## Sr$_{2}$AgSn$_{3}$ (space group Cm)
BEEF-vdW results
formation energy: -0.47 eV per atom

## La$_{3}$CuO$_{6}$ (space group P2/m)
SevenNet-0 (machine-learned potential) results
formation energy: -2.77 eV per atom